First-principles data

We ran r2SCAN on Cr5Ge (chromium germanide) (P-3m1) and found that its heat of formation is 0.03 eV/atom.
When SrNiC (strontium nickel carbide) (C2/m) is calculated with r2SCAN, the heat of formation is -0.13 eV/atom.
When ZrSi2S6 (P21/c) is calculated with r2SCAN+rVV10, the heat of formation is -1.09 eV/atom.
We ran r2SCAN on Li2Sc3P3S (P4/mmm) and found that its heat of formation is -1.59 eV/atom.
We ran r2SCAN+U on Hf2TiO5 (hafnium titanium oxide) (P-1) and found that its heat of formation is -3.47 eV/atom.
We ran r2SCAN+rVV10 on Y2NiSnSe6 (P21/m) and found that its heat of formation is -1.22 eV/atom.
We ran r2SCAN+U on Be4MnO5 (beryllium manganese oxide) (R3m) and found that its heat of formation is -2.72 eV/atom.
When CaRu2O5 (calcium ruthenium oxide) (Pnma) is calculated with HSE06, the heat of formation is -1.52 eV/atom.
We ran r2SCAN+rVV10 on SrSnSb2 (P212121) and found that its heat of formation is -0.56 eV/atom.
We ran r2SCAN on Sr3BiO5 (strontium bismuth oxide) (P2_1/c) and found that its heat of formation is -2.44 eV/atom.
When La2CuAlO6 (lanthanum copper aluminum oxide) (P2_1/c) is calculated with r2SCAN+U, the heat of formation is -2.97 eV/atom.
When TiTaMn6 intermetallic (P4/mmm) (NM calculation) is calculated with r2SCAN, the heat of formation is 0.33 eV/atom.
When Rb12GaGe4VS18 (Cm) is calculated with r2SCAN+rVV10, the heat of formation is -1.16 eV/atom.
We ran r2SCAN+rVV10 on Cu2Zn3S4 (copper zinc sulfide) (P2_1) and found that its heat of formation is -0.69 eV/atom.
When Nb2MnBe2Al intermetallic (Cmcm) is calculated with PBEsol, the heat of formation is -0.17 eV/atom.
We ran r2SCAN on Au5Ge3F (P2_1/m) and found that its heat of formation is -0.30 eV/atom.
When TbZrVO6 (terbium zirconium vanadium oxide) (C2/c) is calculated with r2SCAN, the heat of formation is -3.38 eV/atom.
When Zn3In2N4 (zinc indium nitride) (R3m) is calculated with r2SCAN, the heat of formation is -0.03 eV/atom.
When CuVO3 (copper vanadium oxide) (R3c) is calculated with r2SCAN+U, the heat of formation is -1.73 eV/atom.
When Sc3InN4 (P4mm) is calculated with r2SCAN, the heat of formation is -1.61 eV/atom.
When L10 MnGa (P4/mmm) is calculated with r2SCAN, the heat of formation is -0.23 eV/atom.
We ran r2SCAN on CuVO2 (copper vanadium oxide) (R-3m) and found that its heat of formation is -1.86 eV/atom.
We ran r2SCAN on Ti3Mn3GeSi2 (Pnma) and found that its heat of formation is -0.62 eV/atom.
When AlTiTaN4 (aluminum titanium tantalum nitride) (Imma) is calculated with r2SCAN, the heat of formation is -1.39 eV/atom.